DFT results

ωB97X-D3(BJ) predicts that the product complex of the gas-phase protolysis Ru(C2H5)Cp(CO)2 + PH3 → Ru(C2H5)(PH2)(CO)2 + CpH (singlet) has a r(Ru–C) of the scissile bond of 2.30 Å, a Ru–C Mayer BO (bond cleaved in the reaction) of 0.97, a r(H–P) of the scissile bond of 3.25 Å, a H–P Mayer BO (bond cleaved in the reaction) of 0.00, a Ru-P bond distance (bond that forms during the reaction) of 2.41 Å and a Ru–P Mayer BO (bond made in the reaction) of 0.93.
ωB97X-D3(BJ) gives the gas-phase protolysis Ru(dmpd)2 + HI → Ru(dmpd)I + Hdmpd (Hdmpd: 2,4-dimethyl-1,3-pentadiene, dmpd: 2,4-dimethylpentadienyl) a r(Ru–C) of the reacting bond in the first reactant of 2.15 Å, a Mayer bond order (MBO) of the reactive Ru–C bond in the first reactant of 2.79, a Hirshfeld partial charge on the Ru atom of the first reactant of 0.38 e, a length of the reacting H–I bond in the second reactant of 1.61 Å and a Mayer bond order of the second reactant's reacting hydrogen–iodine bond of 0.99.
ωB97X-D3(BJ) gives the reactant complex of the gas-phase silylation Ru(CH2CHCH2)2(cod) + Si2H6 → Ru(CH2CHCH2)(SiH3)(cod) + SiH3CH2CHCH2 (singlet; cod: 1,5-cyclooctadiene) a r(Ru–C) of the scissile bond of 2.21 Å, a Ru–C Mayer BO (bond cleaved in the reaction) of 1.75, an internuclear distance R(Si-Si) of the bond that undergoes scission of 2.79 Å, a Mayer BO for the Si-Si bond that undergoes cleavage of 0.26, a Ru-Si bond distance (bond that forms during the reaction) of 2.44 Å and a Ru–Si Mayer BO (bond made in the reaction) of 0.75.